[PBEsol+DMFT] beta-CoGa, calcium atom occupying a gallium lattice site (Ca_Ga), 6.25% Ca-doped: maximum PM-phase persistent d-shell moment = 0.181 Bohr magnetons, maximum equal-time d-shell moment = 1.378 Bohr magnetons
[DFT-HSE06] tetragonal As5 In8 N3 [I-4m2, #119], antimony atom occupying an arsenic lattice site (Sb_As) (site 2 of 2), 1 in every 10 substituted: ΔE_sub = 0.99 eV
[DFT-r2SCAN] tetragonal Ni2 Pt1 Rh1(110) [P4mm, #99], thickness t = 5.7 Å: total magnetic moment per atom = 0.74 μ_B/atom
[DFT-PBEsol] triclinic Ge3 Sb2 Se3 Te3 [P1, #1], neutral tellurium vacancy (V_Te) (next to 6 Sb), 33-atom supercell, referenced to the pure elements (remark: doubtful: it includes the strain energy of another functional's geometry): defect formation enthalpy ΔHf = 1.52 eV
[PET-MAD-S 1.6+D3(BJ) (machine-learned potential)] Y2CF2 [P-3m1], (11-20) surface, 7.3 Å film: E_surf = 1.64 J/m²
[DFT-HSE06] monoclinic ordered Cd0.4Hg0.2Zn0.4Te [Cm, #8], indium atom occupying a cadmium lattice site (In_Cd) (site 1 of 2), 1 in every 6 substituted: calculated maximum gap around the Fermi energy = 0.740 eV, calculated electronic gap between occupied and empty levels = 0.000 eV
[optPBE-vdW] orthorhombic Al2 Mg1 Pd1 Pt2 Zr3(110) [Amm2, #38], thickness t = 6.9 Å: near-Fermi-level density of states (DOS, window half-width ≈ 0.2 eV) = 0.799 states/eV per atom
[mBEEF] tetragonal S1 Sc1 Zr1 [P4/nmm, #129], antimony atom occupying a scandium lattice site (Sb_Sc), 1 in every 8 substituted: near-Fermi-level density of states (DOS, window half-width ≈ 0.4 eV) = 0.628 states/eV per atom
[r²SCAN-L] tetragonal ordered Mg0.25Zn0.75S [I-42m, #121], gold atom occupying a magnesium lattice site (Au_Mg), 1 in every 4 substituted (remark: doubtful): M_tot per cell = 0.333 Bohr magnetons, maximum local spin moment = 0.083 Bohr magnetons
[SevenNet-l3i5 (machine-learned potential)] monoclinic Cd1 Cu2 Ge1 Se3 Te1 [Cm, #8], phosphorus atom occupying a tellurium lattice site (P_Te), 1 in every 4 substituted: ΔE_sub = 0.46 eV
[DFT-r2SCAN] tetragonal Hf1 O6 Sn1 Sr2 [I4/m, #87]: unit-cell parameter a = 5.717 angstrom, length of lattice vector c = 8.230 angstrom, theoretical density = 7.018 g/cm^3, ⟨dNN⟩ = 2.171 angstrom, smallest interatomic separation = 2.057 angstrom
[DFT (LDA)] rhombohedral Ag3 As2 K3 [R-3m, #166]: formation energy per atom = -0.35 eV per atom